{"compound": "CH3N(CH2)CH3* + O* → CH3N(CH2)CH2* + OH* on Mo(110)", "method": "rev-vdW-DF2", "remark": "this method missed its lab check", "energy barrier measured from the isolated adsorbed reactants [eV]": 1.30}
{"compound": "reaction Ru(tmm)(CO)3* + O* → Ru(CH2C(CH)CH2)(CO)3* + OH* on Ru(0001) precovered with 10.1 O per nm²", "system": "1.59 nm² cell, tmm: trimethylenemethane", "method": "rev-vdW-DF2", "remark": "this method missed its lab check on clean surfaces' barriers", "energy barrier measured from the isolated adsorbed reactants [eV]": 1.61}